Computed values

## calcite-type GaBO3 (R-3c), Ge substituting for B, 1 in 8
r2SCAN meta-GGA results
net magnetic moment of the simulation cell (spin only): 1 μB

## SnGeO4 (Cmmm), neutral point defect v_Ge, 24-atom cell
PBEsol+D3(BJ) results
net magnetic moment of the simulation cell (spin only): 3.938 μB
largest atomic spin magnetic moment: 0.472 μB

## HfAsI (P3m1), neutral point defect v_As, under -1% of biaxial strain in the (0001) plane (on the ordered crystal's own axes), 27-atom cell
PBE+D3(BJ) results
remark: doubtful: the moment doesn't fit the electron count, so bands are partly filled on this k-mesh
net magnetic moment of the simulation cell (spin only): 0.745 μB
largest atomic spin magnetic moment: 0.068 μB

## CsKHCl (P4mm), neutral point defect v_H, 32-atom cell
PBEsol+D3(BJ) results
net magnetic moment of the simulation cell (spin only): 1 μB
largest atomic spin magnetic moment: 0.119 μB

## perovskite KZnF3, neutral point defect v_K, 35-atom cell
PBEsol0 results
remark: doubtful
net magnetic moment of the simulation cell (spin only): 0.250 μB
largest atomic spin magnetic moment: 0.015 μB

## In3P2As (Cm), neutral As vacancy, 30-atom cell
HSE06 hybrid DFT results
remark: doubtful
net magnetic moment of the simulation cell (spin only): 1 μB

## AlTaO4 (I4_1md), neutral point defect v_O (next to 2 Al and 1 Ta), 36-atom cell
DFT (PBEsol) results
remark: doubtful: the moment doesn't fit the electron count, so bands are partly filled on this k-mesh
net magnetic moment of the simulation cell (spin only): 1.106 μB
largest atomic spin magnetic moment: 0.508 μB

## In3P2Sb (P3m1), Ge substituting for Sb, 1 in 4
r2SCANh results
remark: doubtful
net magnetic moment of the simulation cell (spin only): 0.000 μB
largest atomic spin magnetic moment: 0.000 μB

## Mg2ZnO3 (Immm), point defect As_O (site 1 of 2), 6.67% As
DFT (PBE) results
net magnetic moment of the simulation cell (spin only): 1 μB
largest atomic spin magnetic moment: 0.261 μB

## In2SeS, point defect Sb_Se in a sheet, 11.1% Sb
HSE06 hybrid DFT results
net magnetic moment of the simulation cell (spin only): 1 μB
largest atomic spin magnetic moment: 0.264 μB

## Na3ZrF8 (Cmcm), neutral Na vacancy (site 2 of 2), 24-atom cell
BLYP results
remark: doubtful
net magnetic moment of the simulation cell (spin only): 0.333 μB
largest atomic spin magnetic moment: 0.131 μB

## B2 CsBr, neutral point defect Br_i, 32-atom cell
DFT (PBEsol) results
net magnetic moment of the simulation cell (spin only): 1 μB
largest atomic spin magnetic moment: 0.303 μB

## Si2CO6 (C2), point defect B_C, 1 in 4
DFT (PBE) results
remark: doubtful: the run may have ended in a false, metastable or unconverged electronic or spin state
net magnetic moment of the simulation cell (spin only): 0.000 μB
largest atomic spin magnetic moment: 0.000 μB

## rhombohedral Al4C3 (R-3m), neutral Al vacancy (site 2 of 2), 28-atom cell
DFT-LDA results
remark: doubtful
net magnetic moment of the simulation cell (spin only): 0.118 μB
largest atomic spin magnetic moment: 0.036 μB

## 3R-LaCuO2, point defect Mg_Cu, 1 in 8
DFT (PBEsol) results
net magnetic moment of the simulation cell (spin only): 1 μB
largest atomic spin magnetic moment: 0.051 μB

## CrGaO3 (R3c), point defect Ge_Ga, 12.5% Ge
DFT (PBEsol) results
net magnetic moment of the simulation cell (spin only): 24.93 μB
largest atomic spin magnetic moment: 2.493 μB

## cubic WO3, point defect N_O, 1 in 24
SCAN results
net magnetic moment of the simulation cell (spin only): 1 μB
largest atomic spin magnetic moment: 0.589 μB

## A-type Sc2O3, point defect N_O (6-fold site), 11.1% N
r2SCAN meta-GGA results
net magnetic moment of the simulation cell (spin only): 1 μB
largest atomic spin magnetic moment: 0.530 μB

## Ba4Ti2PtO10 (Cmce), neutral point defect H_i, 34-atom cell
DFT (PBEsol) results
net magnetic moment of the simulation cell (spin only): 1 μB
largest atomic spin magnetic moment: 0.408 μB

## monoclinic NaOH (P21/m), neutral Na vacancy, 24-atom cell
DFT (PBEsol) results
net magnetic moment of the simulation cell (spin only): 1 μB
largest atomic spin magnetic moment: 0.061 μB

## AlGa2N3 (Cmc2_1), point defect O_N (next to 2 Al and 2 Ga), 16.7% O
DFT (PBEsol) results
remark: doubtful: the moment doesn't fit the electron count, so bands are partly filled on this k-mesh
net magnetic moment of the simulation cell (spin only): 0.504 μB
largest atomic spin magnetic moment: 0.066 μB

## CsBrF4 (Immm), neutral point defect v_Cs, 24-atom cell
DFT (PBE) results
net magnetic moment of the simulation cell (spin only): 0.998 μB
largest atomic spin magnetic moment: 0.120 μB

## BN (Cmc2_1), neutral point defect v_B, under -3% of biaxial strain in the (10-10) plane, 32-atom cell
DFT (PBE) results
net magnetic moment of the simulation cell (spin only): 3 μB
largest atomic spin magnetic moment: 0.673 μB

## Sc3In3GaN7 (Cm), neutral point defect v_N (site 2 of 7), 42-atom cell
DFT (PBE) results
remark: doubtful
net magnetic moment of the simulation cell (spin only): 0.034 μB
largest atomic spin magnetic moment: 0.004 μB

## Na3Li3Cl4I2 (P2/m), neutral Cl vacancy (site 2 of 2), 24-atom cell
AM05 results
net magnetic moment of the simulation cell (spin only): 1 μB
largest atomic spin magnetic moment: 0.036 μB

## Sn3Si3N8 (P-6), neutral point defect v_N (next to 1 Si), 28-atom cell
BLYP results
remark: doubtful
net magnetic moment of the simulation cell (spin only): 0.221 μB
largest atomic spin magnetic moment: 0.052 μB

## Zr2SSe3 (P3m1), Br substituting for Se (site 2 of 3), 1 in 12
rev-vdW-DF2 results
remark: doubtful
net magnetic moment of the simulation cell (spin only): 0.321 μB
largest atomic spin magnetic moment: 0.050 μB

## Bi4S3Te3, As substituting for S (3-fold site) in a sheet, 1 in 6
DFT (PBE) results
remark: doubtful: the moment doesn't fit the electron count, so bands are partly filled on this k-mesh
net magnetic moment of the simulation cell (spin only): 0.577 μB
largest atomic spin magnetic moment: 0.042 μB

## Li8BC7 (Fmm2), close pair
r2SCAN meta-GGA results
net magnetic moment of the simulation cell (spin only): 2 μB
largest atomic spin magnetic moment: 0.461 μB
pair binding energy (negative = bound): -0.670 eV

## Na3SbO4 (P2/c), point defect N_O (5-fold site), 12.5% N
r2SCAN meta-GGA results
net magnetic moment of the simulation cell (spin only): 1 μB

## cubic SrTiO3 (Pm-3m), Bi substituting for Ti, 1 in 8
DFT-LDA results
remark: doubtful
net magnetic moment of the simulation cell (spin only): 0.413 μB
largest atomic spin magnetic moment: 0.097 μB

## K3TaNb2O9 (Cm), point defect N_O (site 6 of 6), 11.1% N
r2SCAN meta-GGA results
net magnetic moment of the simulation cell (spin only): 1 μB